{"formula": "Cu1 Ge2 Mg2 Ni1(010)", "sg": "Ibam", "case": "6.2 Å thick film", "xc": "OFR2", "work function φ [eV]": 3.64}
{"formula": "In2 Ir1 Mg4 Pt1(11-20)", "sg": "P-6m2", "case": "6.9 Å thick film", "xc": "PBEsol", "work function φ [eV]": 4.16}
{"formula": "Al1 Au1 Ti1(11-20)", "sg": "P-6m2", "case": "6.5 Å thick film", "xc": "MS-B86bl", "work function φ [eV]": 4.38}
{"formula": "Hf1 Po1(11-20)", "sg": "P6_3/mmc", "case": "9.3 Å thick film", "xc": "PBEsol", "work function φ [eV]": 3.68}
{"formula": "Co1 Rh8(001)", "sg": "I4/mmm", "case": "7.5 Å thick film", "xc": "HISS", "remark": "not the ground state; doubtful", "work function φ [eV]": 4.28}
{"formula": "Pt4 Ta1(101)", "sg": "I4/m", "case": "13.3 Å thick film", "xc": "r2SCAN", "work function φ [eV]": 5.09}
{"formula": "tungsten diboride (WB2)", "sg": "R-3m", "case": "(11-20) slab, 7.5 Å thick film", "xc": "PBEsol", "work function φ [eV]": 4.98}
{"formula": "C1 N2 Nb6", "case": "film, in (10-10) orientation,, ~9 Å thick, indexed on the ordered crystal's axes, outermost Nb replaced by Ta", "xc": "PBEsol", "work function φ [eV]": 3.85}
{"formula": "Ag1 Se3 Sn2(010)", "sg": "Immm", "case": "11.4 Å thick film", "xc": "r2SCAN-L", "work function φ [eV]": 4.28}
{"formula": "Au2 Sc1 Zn1(110)", "sg": "Fm-3m", "case": "4.6 Å thick film", "xc": "optPBE-vdW", "work function φ [eV]": 4.34}
{"formula": "In3 Ni1 Pd1(11-20)", "sg": "P-3m1", "case": "4.4 Å thick film", "xc": "LDA", "work function φ [eV]": 4.43}
{"formula": "Co1 Cr1 P1(001)", "sg": "Pnma", "case": "13.1 Å thick film", "xc": "r2SCAN", "remark": "doubtful", "work function φ [eV]": 4.41}
{"formula": "Cr1 V8(101)", "sg": "I4/mmm", "case": "5.6 Å thick film", "xc": "HSE06", "work function φ [eV]": 3.67}
{"formula": "Ge2 Ta1 Ti2(100)", "sg": "P4/mbm", "case": "10.2 Å thick film", "xc": "PBEsol", "work function φ [eV]": 4.25}
{"formula": "Pd2B", "sg": "Pnnm", "case": "(110) surface, 6.9 Å film", "xc": "PBEsol", "work function φ [eV]": 4.51}
{"formula": "Sc4Pd2Ag", "sg": "R-3m", "case": "(0001) surface, 14.8 Å film", "xc": "PBEsol", "work function φ [eV]": 2.77}
{"formula": "Ca1 Mg1 Y1 Zn1(110)", "sg": "F-43m", "case": "7.8 Å thick film", "xc": "AM05", "work function φ [eV]": 2.39}
{"formula": "Co3Al4", "sg": "R-3m", "case": "(0001) surface, 19.2 Å film", "xc": "r2SCAN", "work function φ [eV]": 4.54}
{"formula": "Au1 Ca1 Pt1 Sr1", "case": "film, in (110) orientation,, t ≈ 8 Å, outermost Au atoms replaced with Pd", "xc": "PBEsol", "remark": "doubtful: the k-mesh, or the interpolation on it, may be too coarse", "work function φ [eV]": 2.97}
{"formula": "C5 O1 Zr6(010)", "sg": "C2/m", "case": "14.8 Å thick film", "xc": "PBEsol", "work function φ [eV]": 3.57}
{"formula": "Co3 Nb1", "case": "film, in (0001) orientation,, t ≈ 14 Å, outermost Co atoms replaced with Ir", "xc": "HSE06", "work function φ [eV]": 5.56}
{"formula": "Ni3 Pd2(10-11)", "sg": "R-3m", "case": "9.0 Å thick film", "xc": "PBEsol", "work function φ [eV]": 4.94}
{"formula": "Al5 Ti1(010)", "sg": "C2/m", "case": "8.5 Å thick film", "xc": "PBEsol", "work function φ [eV]": 3.95}
{"formula": "Mg2 Rh2 Sr1(100)", "sg": "P4/mbm", "case": "3.9 Å thick film", "xc": "HISS", "remark": "doubtful", "work function φ [eV]": 3.10}